First-principles data

V5Ru (space group P4/mmm) by SevenNet-0 (machine-learned potential) => c44 21.99 GPa, Poisson's ratio (Voigt–Reuss–Hill average) 0.424, polycrystalline P-wave velocity 5.779 km/s, isotropic aggregate VS 2.100 km/s, Debye temperature from elastic constants 298.4 K